r2SCAN run on Na2 Se2 Sr1 (space group P-3m1, No. 164) finished: directionally averaged hole effective mass (harmonic mean) = 0.757 mₑ
HLE17 run on Ba2Sr2AgAuO4F2 (space group Cm), 2 + 2 superlattice (remark: doubtful) finished: directionally averaged hole effective mass (harmonic mean) = 6.288 mₑ
r2SCAN run on Ga1 In1 O8 V2 (space group P-1, No. 2), 2 + 2 superlattice (remark: doubtful) finished: directionally averaged hole effective mass (harmonic mean) = 6.075 mₑ
HSE06 run on titanium orthosilicate (TiSiO4) (space group I41/amd, No. 141) finished: directionally averaged hole effective mass (harmonic mean) = 1.741 mₑ
TM run on Au1 Li1 S1 (space group Cmcm, No. 63) (remark: doubtful) finished: directionally averaged hole effective mass (harmonic mean) = 0.569 mₑ
r2SCAN run on BaPbZn2Sb2F2 (space group P4mm), 1 + 1 superlattice (remark: doubtful: the gap is so narrow that the bands may be inverted) finished: directionally averaged hole effective mass (harmonic mean) = 0.442 mₑ
mBJ run on P2 Ru2 S1 Se1 (space group Pc, No. 7), 2 + 2 superlattice finished: directionally averaged hole effective mass (harmonic mean) = 0.699 mₑ
HSE06 run on Rb2Zn2AsP (space group P-6m2), 1 + 1 superlattice finished: directionally averaged hole effective mass (harmonic mean) = 0.183 mₑ
LDA run on In1 N2 Sc1 (space group P-4m2, No. 115), 1 + 1 superlattice finished: directionally averaged hole effective mass (harmonic mean) = 1.070 mₑ, arithmetic mean of the Voigt and Reuss shear moduli = 44.96 GPa, modulus of elasticity (Hill average) = 122.7 GPa, Hill-averaged Poisson ratio = 0.365, polycrystalline P-wave velocity = 6.239 km/s, isotropic aggregate V_S = 2.878 km/s
r2SCAN run on Ga1 Rb1 S2 (space group Ama2, No. 40) (remark: doubtful) finished: directionally averaged hole effective mass (harmonic mean) = 1.894 mₑ
r2SCAN run on As2 In2 K1 Na1 (space group Cm, No. 8), 1 + 1 superlattice finished: directionally averaged hole effective mass (harmonic mean) = 0.629 mₑ
r2SCAN run on H1 Ho1 O1 (space group F-43m, No. 216) finished: directionally averaged hole effective mass (harmonic mean) = 1.788 mₑ, arithmetic mean of the Voigt and Reuss shear moduli = 79.11 GPa, modulus of elasticity (Hill average) = 198.9 GPa, stiffness matrix element C11 = 250.1 GPa, stiffness matrix element C12 = 79.76 GPa, stiffness matrix element C44 = 75.29 GPa
HSE06 run on Ca2 O6 Si1 Zr1 (space group P4/mmm, No. 123), 1 + 1 superlattice (remark: doubtful) finished: directionally averaged hole effective mass (harmonic mean) = 1.239 mₑ
r2SCAN run on Y2TaNbO8 (space group P2/c), 2 + 2 superlattice finished: directionally averaged hole effective mass (harmonic mean) = 1.839 mₑ, median optical transition energy E_med = 8.908 eV
r2SCAN run on MgCdZnHgSe4 (space group Pmm2), 1 + 1 superlattice finished: directionally averaged hole effective mass (harmonic mean) = 0.289 mₑ
r2SCAN run on ferroelectric lithium tantalate (space group R3c, No. 161) (remark: doubtful) finished: directionally averaged hole effective mass (harmonic mean) = 1.846 mₑ
r2SCAN run on zirconium germanate (ZrGeO4) (space group Cmmm, No. 65) finished: directionally averaged hole effective mass (harmonic mean) = 1.709 mₑ
r2SCAN+D3(BJ) run on Ge1 S1 Se1 (space group Pc, No. 7), 1 + 1 superlattice finished: directionally averaged hole effective mass (harmonic mean) = 0.548 mₑ
PBEsol run on CsScTe2 (space group R-3m) finished: directionally averaged hole effective mass (harmonic mean) = 0.275 mₑ
r2SCAN run on C3 N6 Sc2 (space group C2/m, No. 12) finished: directionally averaged hole effective mass (harmonic mean) = 1.216 mₑ, median optical transition energy E_med = 5.907 eV
PBEsol run on Br6 Cd1 Cs2 Mn1 (space group P-3m1, No. 164), 1 + 1 superlattice (remark: doubtful) finished: directionally averaged hole effective mass (harmonic mean) = 1.622 mₑ
MVS run on Ca1 O2 Sr1 (space group P-3m1, No. 164), 3 + 3 superlattice finished: directionally averaged hole effective mass (harmonic mean) = 1.169 mₑ
PBEsol run on RbKH2S2O6 (space group P1), 1 + 1 superlattice (remark: doubtful) finished: directionally averaged hole effective mass (harmonic mean) = 4.549 mₑ
PBEsol run on Cs1 K1 N4 Nb2 (space group F-43m, No. 216) (remark: doubtful) finished: directionally averaged hole effective mass (harmonic mean) = 0.472 mₑ
SCAN+rVV10 run on SnSiO4 (space group I-4m2) finished: directionally averaged hole effective mass (harmonic mean) = 2.704 mₑ
LAK run on Ge1 O4 Si1 (space group I-4, No. 82), 3 + 3 superlattice finished: directionally averaged hole effective mass (harmonic mean) = 4.849 mₑ
r2SCAN run on Al2 As1 P2 Sb1 Tl2 (space group Pmm2, No. 25), 1 + 1 superlattice finished: directionally averaged hole effective mass (harmonic mean) = 0.076 mₑ
PBEsol run on SrAsH (space group R3m) finished: directionally averaged hole effective mass (harmonic mean) = 0.229 mₑ, arithmetic mean of the Voigt and Reuss shear moduli = 22.02 GPa, modulus of elasticity (Hill average) = 55.14 GPa, stiffness matrix element C11 = 68.65 GPa, stiffness matrix element C12 = 24.36 GPa, stiffness matrix element C13 = 23.08 GPa
PBEsol run on cesium tetrachloroaurate (CsAuCl4) (space group C2/c, No. 15) (remark: doubtful: two programs disagree under PBEsol) finished: directionally averaged hole effective mass (harmonic mean) = 1.930 mₑ
LDA run on PbO (space group Pmn21) finished: directionally averaged hole effective mass (harmonic mean) = 2.039 mₑ
mBJ run on In1 O3 Sc1 (space group R3c, No. 161) (remark: doubtful) finished: directionally averaged hole effective mass (harmonic mean) = 2.977 mₑ
MS-B86bl run on Mg2Sn2SbPAs2 (space group P1), 1 + 1 superlattice finished: directionally averaged hole effective mass (harmonic mean) = 0.179 mₑ